{"compound": "amorphous InGaZnO₄ (a-InGaZnO₄)", "system": "O atom (bonded to 2 In and 1 Ga; 3.84 Å from the defect) at an O vacancy (charge +2; the missing O was bonded to 3 In and 1 Zn; nearest metals Zn at 1.7 Å, In at 2.2 Å, In at 2.3 Å, Ga at 3.1 Å and Ga at 3.3 Å)", "method": "LAK on r2SCAN geometries", "remark": "such values missed their lab check; a learned potential made the glass; includes a lasting rearrangement of the glass", "¹⁷O quadrupole coupling C_Q (eQV_zz/h) [MHz]": 4.01}
{"compound": "(101) face of alpha-cristobalite SiO₂ carrying 4.9 hydroxyls per square nanometre as single silanols", "system": "Al atom (bonded to 3 O, and to O of the surface) of intact adsorbed Al(OiPr)3, at a coverage of 0.61/nm²", "method": "PBEsol ΔSCF on r2SCAN+rVV10 geometries", "remark": "not checked against measurements", "core-level Al 2p3/2 binding-energy shift (relative to Al bonded to 3 O in gaseous Al(OiPr)3) [eV]": -0.40}